Simulation summary

Calculations on O incorporated on the C sublattice neighboring Al incorporated on the Si sublattice in 4H-carborundum in P6_3mc (4H polytype, charge 0, spin 1/2, on the hexagonal site of C and the quasi-cubic site of Si, about C1 symmetry, nucleus: Si with 4 C at 1.87 to 1.89 Å, 2.9 Å from the atom with the most spin, the 2nd highest in isotropic coupling's size of 3 such) with HSE06 yield a Voronoi spin population of the atom of 0.028 electrons, a net s-electron spin within the atom's projector augmented-wave sphere of 0.003 electrons, a p-projected spin magnetization within the atom's PAW sphere of 0.004 electrons and a d contribution to the site's PAW-sphere spin magnetisation of 0.006 electrons.

With r2SCAN on HSE06 geometries, we obtain for Sc on Hf's site next to Sn on Hf's site in monoclinic HfO2 in P21/c (charge 0, spin 1/2, about C1 symmetry, nucleus: Sc with 7 O at 2.05 to 2.34 Å, part of the defect, 2.19 Å from the atom with the most spin) a Voronoi spin population of the atom of -0.012 electrons.

Calculations on Ti incorporated on the Hf sublattice neighboring F incorporated on the O sublattice in ordered Hf0.5Zr0.5O2 in Pc (polar orthorhombic phase, Hf and Zr in alternate (001) planes, charge -1, spin 1, on the O site with 2 Hf and 1 Zr at a mean 2.11 Å, about C1 symmetry, nucleus: Hf with 7 O at 2.06 to 2.22 Å, 3.38 Å from the atom with the most spin) with HSE06 yield a Voronoi spin population of the atom of 0.007 electrons and a d contribution to the site's PAW-sphere spin magnetisation of 0.006 electrons.

Calculations on a substitutional Se atom neighboring a substitutional Au atom in elemental silicon (charge +2, spin 1/2, about Cs symmetry, nucleus: Au with 3 Si at 2.41 to 2.43 Å and 1 Se at 2.71 Å, part of the defect, 2.41 Å from the atom with the most spin) with r2SCAN on HSE06 geometries yield a Voronoi spin population of the atom of 0.166 electrons.

Calculations on a missing O atom neighboring Y incorporated on the Zr sublattice in monoclinic zirconium(IV) oxide (charge 0, spin 1/2, on the O site with 3 Zr at a mean 2.09 Å, about C1 symmetry, nucleus: Zr with 6 O at 2.04 to 2.26 Å, with the most spin) with HSE06 yield a Voronoi spin population of the atom of 0.307 electrons, a net s-electron spin within the atom's projector augmented-wave sphere of 0.025 electrons, a p-projected spin magnetization within the atom's PAW sphere of 0.008 electrons, a d contribution to the site's PAW-sphere spin magnetisation of 0.112 electrons and a f component of the site's PAW-sphere spin magnetisation of 0.001 electrons.

With HSE06, we obtain for Si incorporated on the As sublattice neighboring a Ga-on-As antisite defect in gallium monoarsenide (charge 0, spin 1/2, about C1 symmetry, nucleus: Ga with 1 Ga at 2.39 Å and 3 As at 2.43 to 2.49 Å, 2.39 Å from the atom with the most spin) (remark: sensitive to the k-mesh) a Voronoi spin population of the atom of -0.002 electrons, a net s-electron spin within the atom's projector augmented-wave sphere of -0.004 electrons, a p-projected spin magnetization within the atom's PAW sphere of -0.006 electrons and a d contribution to the site's PAW-sphere spin magnetisation of 0.005 electrons.